When rhombohedral Al2S3 (R-3c) is calculated with r²SCAN shifted to the HSE06 gap, the refractive index at long wavelengths is 2.52, the electronic permittivity is 6.36, the refractive index at 589 nm is 2.63, the birefringence at long wavelengths is 0.027, the birefringence at 589 nm is 0.036 and the Abbe number is 20.
When triclinic PbVO5P (P-1) is calculated with r²SCAN+U shifted to the HSE06 gap, the refractive index at long wavelengths is 1.97, the electronic permittivity is 3.86, the refractive index at 589 nm is 2.01, the birefringence at long wavelengths is 0.072, the birefringence at 589 nm is 0.085 and the Abbe number is 27.
When monoclinic FeCoLaCaO6 (Pc) is calculated with r²SCAN+U shifted to the HSE06 gap, the refractive index at long wavelengths is 3.03, the electronic permittivity is 9.21, the refractive index at 589 nm is 2.68, the birefringence at long wavelengths is 0.026, the birefringence at 589 nm is 0.076 and the onset of direct absorption at 1 per μm is 1.83 eV.
We ran r²SCAN+U+rVV10 shifted to the HSE06 gap on monoclinic CrTl3Rb3Cl8 (C2/m) and found that its refractive index at long wavelengths is 1.70, its electronic permittivity is 2.87, its refractive index at 589 nm is 1.72, its birefringence at long wavelengths is 0.037, its birefringence at 589 nm is 0.040 and its Abbe number is 34.
When trigonal W2HoCsO8 (P-3m1) is calculated with r²SCAN shifted to the HSE06 gap, the refractive index at long wavelengths is 1.71, the electronic permittivity is 2.91, the refractive index at 589 nm is 1.73, the birefringence at long wavelengths is 0.036, the birefringence at 589 nm is 0.038 and the Abbe number is 40.
When YAgTeS (R-3m) is calculated with r²SCAN+rVV10 shifted to the HSE06 gap, the refractive index at long wavelengths is 2.81, the electronic permittivity is 7.92, the refractive index at 589 nm is 3.13, the birefringence at long wavelengths is 0.079, the birefringence at 589 nm is 0.085 and the onset of direct absorption at 1 per μm is 2.73 eV.
When Rb2NaFeO4 (C2) is calculated with r²SCAN+U shifted to the HSE06 gap, the refractive index at long wavelengths is 1.83, the electronic permittivity is 3.37, the refractive index at 589 nm is 1.94, the birefringence at long wavelengths is 0.145, the birefringence at 589 nm is 0.186 and the onset of direct absorption at 1 per μm is 2.35 eV.
When tetragonal Ca3Cs4F10 (I4/mmm) is calculated with r²SCAN shifted to the HSE06 gap, the refractive index at long wavelengths is 1.50, the electronic permittivity is 2.26, the refractive index at 589 nm is 1.51, the birefringence at long wavelengths is 0.002, the birefringence at 589 nm is 0.002 and the Abbe number is 87.
When monoclinic ScAgSeS (Cm) is calculated with r²SCAN shifted to the HSE06 gap, the refractive index at long wavelengths is 2.86, the electronic permittivity is 8.16, the refractive index at 589 nm is 3.27, the birefringence at long wavelengths is 0.098, the birefringence at 589 nm is 0.195 and the onset of direct absorption at 1 per μm is 2.48 eV.
When monoclinic K2LuCO7P (P21/m) is calculated with r²SCAN shifted to the HSE06 gap, the refractive index at long wavelengths is 1.54, the electronic permittivity is 2.38, the refractive index at 589 nm is 1.55, the birefringence at long wavelengths is 0.065, the birefringence at 589 nm is 0.068 and the Abbe number is 68.
We ran r²SCAN+U+rVV10 shifted to the HSE06 gap on trigonal SnMnGeCl6 (P-31c) and found that its refractive index at long wavelengths is 2.13, its electronic permittivity is 4.54, its refractive index at 589 nm is 2.24, its birefringence at long wavelengths is 0.012, its birefringence at 589 nm is 0.007 and its Abbe number is 14.
When LiCrGe2O6 (C2/c) is calculated with r²SCAN+U shifted to the HSE06 gap, the refractive index at long wavelengths is 1.82, the electronic permittivity is 3.31, the refractive index at 589 nm is 1.85, the birefringence at long wavelengths is 0.025, the birefringence at 589 nm is 0.027 and the Abbe number is 42.
When LiTl2Np3O12 (R-3m) is calculated with r²SCAN shifted to the HSE06 gap + spin-orbit coupling, the refractive index at long wavelengths is 2.19, the electronic permittivity is 4.79, the refractive index at 589 nm is 2.35, the birefringence at long wavelengths is 0.135, the birefringence at 589 nm is 0.265 and the onset of direct absorption at 1 per μm is 2.51 eV.
When rhombohedral LaTl2CsBr6 (R3) is calculated with r²SCAN shifted to the HSE06 gap + spin-orbit coupling, the refractive index at long wavelengths is 1.84, the electronic permittivity is 3.38, the refractive index at 589 nm is 1.89, the birefringence at long wavelengths is 0.024, the birefringence at 589 nm is 0.028 and the Abbe number is 23.
We ran r²SCAN shifted to the HSE06 gap on monoclinic AuSrTeO6 (C2) and found that its refractive index at long wavelengths is 2.20, its electronic permittivity is 4.83, its refractive index at 589 nm is 3.11, its birefringence at long wavelengths is 0.385, its birefringence at 589 nm is 1.989 and its onset of direct absorption at 1 per μm is 2.09 eV.
We ran r²SCAN+rVV10 shifted to the HSE06 gap on monoclinic SrBaRb2Br6 (P21/c) and found that its refractive index at long wavelengths is 1.68, its electronic permittivity is 2.82, its refractive index at 589 nm is 1.71, its birefringence at long wavelengths is 0.007, its birefringence at 589 nm is 0.008 and its Abbe number is 36.
When Na2BaNiH8 (P-3m1) is calculated with r²SCAN shifted to the HSE06 gap, the refractive index at long wavelengths is 1.86, the electronic permittivity is 3.46, the refractive index at 589 nm is 1.94, the birefringence at long wavelengths is 0.010, the birefringence at 589 nm is 0.025 and the onset of direct absorption at 1 per μm is 2.74 eV.
We ran r²SCAN+rVV10 shifted to the HSE06 gap on C30H24CoN4O14 (P-1) and found that its refractive index at long wavelengths is 1.86, its electronic permittivity is 3.45, its refractive index at 589 nm is 1.94, its birefringence at long wavelengths is 0.640, its birefringence at 589 nm is 0.790 and its onset of direct absorption at 1 per μm is 2.79 eV.
When cubic Ca3BaF8 (Pm-3m) is calculated with r²SCAN shifted to the HSE06 gap, the refractive index at long wavelengths is 1.48, the electronic permittivity is 2.19, the refractive index at 589 nm is 1.49, the Abbe number is 99, the onset of direct absorption at 1 per μm is 9.07 eV and the calculated onset above band gap is 0.49 eV.
When Rb3TlOs2O8 (P-3m1) is calculated with r²SCAN shifted to the HSE06 gap, the refractive index at long wavelengths is 1.97, the electronic permittivity is 3.87, the refractive index at 589 nm is 2.14, the birefringence at long wavelengths is 0.047, the birefringence at 589 nm is 0.037 and the onset of direct absorption at 1 per μm is 2.36 eV.
We ran r²SCAN shifted to the HSE06 gap on tetragonal ZnAc2BaO5 (I4/mcm) and found that its refractive index at long wavelengths is 2.01, its electronic permittivity is 4.03, its refractive index at 589 nm is 2.04, its birefringence at long wavelengths is 0.011, its birefringence at 589 nm is 0.012 and its Abbe number is 39.
When monoclinic CrCoKSe3 (P21/m) is calculated with r²SCAN shifted to the HSE06 gap, the refractive index at long wavelengths is 2.60, the electronic permittivity is 6.74, the refractive index at 589 nm is 3.33, the birefringence at long wavelengths is 0.413, the birefringence at 589 nm is 1.290 and the onset of direct absorption at 1 per μm is 2.04 eV.
We ran r²SCAN+U shifted to the HSE06 gap on monoclinic V4O9 (C2/m) and found that its refractive index at long wavelengths is 2.16, its electronic permittivity is 4.66, its refractive index at 589 nm is 2.28, its birefringence at long wavelengths is 0.063, its birefringence at 589 nm is 0.064 and its onset of direct absorption at 1 per μm is 2.63 eV.
We ran r²SCAN+U shifted to the HSE06 gap on Li3Ni2RuO6 (C2/m) and found that its refractive index at long wavelengths is 2.39, its electronic permittivity is 5.72, its refractive index at 589 nm is 3.06, its birefringence at long wavelengths is 0.308, its birefringence at 589 nm is 0.992 and its onset of direct absorption at 1 per μm is 2.16 eV.